Simulation summary

Calculations on Fe on Mo's site in 2H-MoSe2 [P63/mmc] with r2SCAN+rVV10 with HSE06 band edges (remark: unreliable, as a larger cell changes the relaxation energy greatly; this method missed its lab check on levels) yield a relaxation energy for hole capture in charge state -1 of 0.10 eV and a ⟨ħω⟩ (h⁺ capture, initial q = -1) of 16 meV.
Calculations on Nb on Si's site in GeSi3 [P-4m2] (an ordered alloy, on the 2g site with 2 Si + 2 Ge neighbours at a mean 2.38 Å) with DFT-HSE06 (remark: a charge may not be stable; unreliable, as a larger cell changes the relaxation energy greatly; this method missed its lab check on levels) yield a Franck–Condon relaxation energy on electron trapping by the +1 charge state of 0.27 eV and a mean phonon energy ħω for electron capture at q = +1 of 14 meV.
Calculations on a vacancy of Zn next to interstitial H in wurtzite ZnO [P63mc] (net spin 1 μB at charge 0 and 0 μB at charge -1) with DFT-HSE06 (remark: from an extrapolated curve; such values missed their lab check) yield a Franck–Condon relaxation energy in charge state 0 after a vertical transition from charge state -1 of 0.56 eV and a S<sub>HR</sub> in charge state 0, from the geometry of charge state -1 of 18.
Calculations on a Sc monovacancy in cubic Sc<sub>2</sub>O<sub>3</sub> (Sc site type: 6 × O at mean 2.12 Å, spin polarization 0 μB at q = -1 and 1 μB at q = -2, metastable minimum used for q = -2) with DFT-r2SCAN (remark: one charge is never the lowest (negative U); such values missed their lab check) yield a Franck–Condon relaxation energy in charge state -2 after a vertical transition from charge state -1 of 3.74 eV.
Calculations on C on O's site next to interstitial H in α-Al2O3 [R-3c] (net spin 1 μB at charge +2 and 0 μB at charge +1, in a metastable form at charge +2) with DD-r2SCAN (remark: one charge is never the lowest (negative U); such values missed their lab check) yield a Franck–Condon relaxation energy in charge state +2 after a vertical transition from charge state +1 of 1.87 eV, a S<sub>HR</sub> in charge state +2, from the geometry of charge state +1 of 27, a ħΩ (charge +2, +2/+1 configuration coordinate) of 64 meV, a Franck–Condon relaxation energy in charge state +1 after a vertical transition from charge state +2 of 2.15 eV, a S<sub>HR</sub> in charge state +1, from the geometry of charge state +2 of 29 and a ħΩ (charge +1, +2/+1 configuration coordinate) of 69 meV.
With DD-r2SCAN, we obtain for Ti on Hf's site in HfSiO4 [I41/amd] (net spin 1 μB at charge +1 and 0 μB at charge 0) (remark: from an extrapolated curve; such values missed their lab check) a Franck–Condon relaxation energy in charge state +1 after a vertical transition from charge state 0 of 1.52 eV and a S<sub>HR</sub> in charge state +1, from the geometry of charge state 0 of 40.
With HISS, we obtain for a vacancy of O in alpha-quartz GeO2 [P3121] (net spin 0 μB at charge +2 and 1 μB at charge +1) (remark: one charge is never the lowest (negative U); an unsure charge correction; such values missed their lab check) a Franck–Condon relaxation energy in charge state +2 after a vertical transition from charge state +1 of 2.36 eV.
With DFT-HSE06, we obtain for a pair made of substitutional Zr on the Ga site and an O monovacancy in beta-Ga<sub>2</sub>O<sub>3</sub> (Ga site with 6 O neighbours at a mean 2.00 Å and O site with 3 Ga neighbours at a mean 1.87 Å, magnetic moment 0 μ_B at q = +1 and 1 μ_B at q = 0) (remark: the pair isn't bound at some charges; from an extrapolated curve; such values missed their lab check) a Franck–Condon relaxation energy in charge state 0 after a vertical transition from charge state +1 of 1.37 eV and a S<sub>HR</sub> in charge state 0, from the geometry of charge state +1 of 46.
Calculations on interstitial Zr in monoclinic ZrO2 [P21/c] (net spin 1 μB at charge +1 and 0 μB at charge 0) with DFT-HSE06 (remark: such values missed their lab check) yield a Franck–Condon relaxation energy in charge state +1 after a vertical transition from charge state 0 of 0.62 eV, a S<sub>HR</sub> in charge state +1, from the geometry of charge state 0 of 15, a ħΩ (charge +1, +1/0 configuration coordinate) of 30 meV, a Franck–Condon relaxation energy in charge state 0 after a vertical transition from charge state +1 of 0.58 eV, a S<sub>HR</sub> in charge state 0, from the geometry of charge state +1 of 14 and a ħΩ (charge 0, +1/0 configuration coordinate) of 29 meV.
With HISS, we obtain for W on C's site in C [Fd-3m] (net spin 0 μB at charge -2 and 1 μB at charge -3) (remark: an unsure charge correction; such values missed their lab check) a Franck–Condon relaxation energy in charge state -2 after a vertical transition from charge state -3 of 0.26 eV, a S<sub>HR</sub> in charge state -2, from the geometry of charge state -3 of 8.0, a ħΩ (charge -2, -2/-3 configuration coordinate) of 33 meV, a Franck–Condon relaxation energy in charge state -3 after a vertical transition from charge state -2 of 0.50 eV, a S<sub>HR</sub> in charge state -3, from the geometry of charge state -2 of 15 and a ħΩ (charge -3, -2/-3 configuration coordinate) of 34 meV.
Calculations on a pair made of substitutional Si on the Hf site and an O monovacancy in monoclinic HfO<sub>2</sub> [P2<sub>1</sub>/c] (O site type: 3 × Hf at mean 2.08 Å, spin polarization 0 μB at q = -2 and 1 μB at q = -3, metastable minimum used for q = -3) with DFT-HSE06 (remark: it has rearranged away from the named sites; one charge is never the lowest (negative U); such values missed their lab check) yield a Franck–Condon relaxation energy in charge state -2 after a vertical transition from charge state -3 of 1.09 eV, a S<sub>HR</sub> in charge state -2, from the geometry of charge state -3 of 45, a ħΩ (charge -2, -2/-3 configuration coordinate) of 20 meV and a ħΩ (charge -3, -2/-3 configuration coordinate) of 19 meV.
With DFT-r2SCAN, we obtain for N on O's site in rhombohedral LaAlO3 [R-3c] (net spin 1 μB at charge 0 and 0 μB at charge -1) (remark: such values missed their lab check) a Franck–Condon relaxation energy in charge state 0 after a vertical transition from charge state -1 of 0.90 eV, a S<sub>HR</sub> in charge state 0, from the geometry of charge state -1 of 24, a ħΩ (charge 0, 0/-1 configuration coordinate) of 30 meV, a Franck–Condon relaxation energy in charge state -1 after a vertical transition from charge state 0 of 1.00 eV, a S<sub>HR</sub> in charge state -1, from the geometry of charge state 0 of 25 and a ħΩ (charge -1, 0/-1 configuration coordinate) of 31 meV.